| compound | space group | theory | remark | hole conductivity effective mass (directional harmonic mean) [m₀] |
|---|---|---|---|---|
| AgAsKRb | P2<sub>1</sub>/m, no. 11 | DFT (r2SCAN) | doubtful | 2.726 |
| B<sub>2</sub>SrTe<sub>4</sub> | Cccm, no. 66 | TASK | doubtful | 0.464 |